[r2SCAN+rVV10] LuBiCl6 in C2, #5: magnetization M = 0.00 μB/atom
[DFT-r2SCAN] WMn2FeCo4 in P4/mmm: mass per unit volume = 9.96 g/cm^3, cohesive energy per atom = 4.87 eV per atom, N(EF) = 0.45 per eV per atom
[r2SCAN+rVV10] K2FeScO4 in I-4: mass per unit volume = 3.08 g/cm^3, formation energy ΔEcp relative to the most competing phases = 101 meV atom⁻¹, cohesive energy per atom = 5.15 eV per atom
[DFT-r2SCAN] Ba2TaMoO6 in P4/mmm, #123: E_f = -2.98 eV per atom
[DFT-r2SCAN] Gd2IrGe in Amm2, #38: calculated band-gap energy = 0.00 eV
[DFT-r2SCAN] U3Ir2Si4 in P-62m, #189: E_f = -0.72 eV per atom
[DFT-PBEsol] Li4SnS4 in P4_2/nmc, #137: E_f = -1.04 eV per atom
[HSEsol] In4SnTeBr4 in P-4m2: magnetization M = 0.00 μB/atom
[DFT-r2SCAN] W3FeB3 in Cmcm: max. atomic moment = 1.58 Bohr magnetons, saturation magnetization = 0.25 T, Fermi-level spin polarization magnitude = 18 %, ferromagnetic stabilization energy relative to the lowest competing magnetic order = 12 meV per magnetic atom
[r2SCAN+U] KCu2MoF6 in P312, #149: E_f = -1.99 eV per atom
[DFT-HSE06] LuCu3S3 in R-3, #148: E_f = -1.02 eV per atom
[DFT-r2SCAN] Ba2La2Co4O11 in P4/mmm, #123: calculated band-gap energy = 0.00 eV
[DFT-r2SCAN] RbTaF6 in Fm-3m: E_f = -3.51 eV per atom
[DFT-HSE06] K3Te2Se in P-62m: calculated Eg^dir = 1.72 eV
[DFT-r2SCAN] WMo2Rh6Zn in P2_1/m, #11, without spin polarization: volume per atom = 14.1 Å3/atom
[DFT-r2SCAN] Ti7Fe9Si2 in R-3m: max. atomic moment = 2.23 Bohr magnetons, saturation magnetization = 0.56 T, Fermi-level spin polarization magnitude = 26 %